First-principles data

According to DFT (r2SCAN), K2VO2(AsO4) [C2] has a theoretical density of 2.99 g/cm^3 and a cohesive energy E_c of 4.73 eV per atom.
According to r2SCAN+rVV10, BaSi3P2Se4 [P21] has a theoretical density of 4.03 g/cm^3, a formation energy with respect to competing phases of 46 meV atom⁻¹ and a cohesive energy E_c of 4.22 eV per atom.
According to r2SCAN+rVV10, NiAs-type manganese selenide has a theoretical density of 5.72 g/cm^3, a formation energy with respect to competing phases of -199 meV atom⁻¹ and a cohesive energy E_c of 4.01 eV per atom. Experiment gives MnSe (cubic, Fm-3m) a density of 5.45 g/cm³ (298 K). Experiment gives MnSe (α, Fm-3m) a cohesive energy of 697.5 kJ/mol (298 K, mass spectrometry).
At the r2SCAN+rVV10 level, RbTlBr3 [P21/m] shows a theoretical density of 5.37 g/cm^3, a formation energy with respect to competing phases of 91 meV atom⁻¹ and a cohesive energy E_c of 2.69 eV per atom.